First-principles data

Crystal; Symmetry; System; Theory; Remark; log10 of the chlorine solubility (atoms per host atom) at 100 °C; log10 of the chlorine solubility (atoms per host atom) at 400 °C; log10 of the chlorine solubility (atoms per host atom) at 800 °C
Fe; Im-3m, cubic; Cl interstitial defect, ferromagnetic, p(Cl2) = 1 bar, assuming no compound formation; RPBE; "not checked against measurements; the small cell strains the interstitial, raising its energy"; -69.5; -40.4; -26.9